Calculated properties

alpha-Al$_2$O$_3$, N dopant on an O site complexed with a vacancy on the Al sublattice, charge state -1, total spin 1/2, approximate point group C1 by DD-PBE0 on HSE06 geometries => net spin magnetization summed over all Al sites 0.01 electrons, net spin magnetization summed over all N sites 0.85 electrons, net spin magnetization summed over all O sites 0.14 electrons